Computed values

Compound, System, Method, Length of the new Fe-H bond in the product [Å]
α-cristobalite SiO2(101) with 4.9 single silanols per nm², "reaction O-Fe(C5H5)* + H2 → O-FeH* + CpH (co-reactant's ligand exchange; following O-H* + FeCp2 → O-Fe(C5H5)* + CpH; the grafted Fe is bonded to one O and one OH of the surface), 1.63 nm² cell", r2SCAN+rVV10, 1.62